DFT results

r2SCAN+rVV10 on rescaled rev-vdW-DF2 geometries predicts that Br in place of one Si atom in the top plane of the Mo/Si-terminated tetragonal MoSi2(110) surface (off-site relaxation of Br) (remark: the same calculation in rev-vdW-DF2 missed its lab check on pure metals) has a substitution energy (Br taken from gaseous HBr minus ½ H2, Si returned to solid Si) of -0.66 eV and a segregation energy (from the like site 4.5 Å deep, negative if this site is favored) of -5.11 eV.
RPBE on rescaled rev-vdW-DF2 geometries predicts that a substitutional nitrogen impurity on a host site 2.2 Å below the stepped (211) face of rhodium (off-site relaxation of N) (remark: the same calculation in rev-vdW-DF2 missed its lab check on pure metals; metastable, as a structure with a displaced host atom lies lower) has a substitution energy (N taken from gaseous NH3 minus 3/2 H2, Rh returned to solid Rh) of 2.00 eV and a segregation energy (from the like site 4.5 Å deep, negative if this site is favored) of -1.70 eV.
BEEF-vdW on rescaled rev-vdW-DF2 geometries predicts that Zn substituting for one Ti atom at a depth of 1.0 Å in Si-terminated C54 TiSi$_{2}$(111) (unit cell with a < b < c) (remark: the same calculation in rev-vdW-DF2 missed its lab check on pure metals; the clean surface is partly reconstructed) has a substitution energy (Zn taken from solid Zn, Ti returned to solid Ti) of 2.17 eV and a segregation energy (from the like site 4.7 Å deep, negative if this site is favored) of -1.28 eV.
r2SCAN+rVV10 on rescaled rev-vdW-DF2 geometries gives the C_Ni defect 0.3 Å beneath the Ni/Si-terminated (111) surface of NiSi (indexed with b < a < c, C off-site after relaxation) (remark: the same calculation in rev-vdW-DF2 missed its lab check on pure metals) a substitution energy (C taken from gaseous CH4 minus 2 H2, Ni returned to ferromagnetic solid Ni) of 3.44 eV and a segregation energy (from the like site 4.0 Å deep, negative if this site is favored) of -0.77 eV.
rev-vdW-DF2 predicts that substitutional Ti at a site 2.1 Å below the Mo(110) surface (remark: this method missed its lab check on pure metals) has a substitution energy (Ti taken from solid Ti, Mo returned to solid Mo) of -0.92 eV and a segregation energy (from the like site 4.4 Å deep, negative if this site is favored) of -0.01 eV.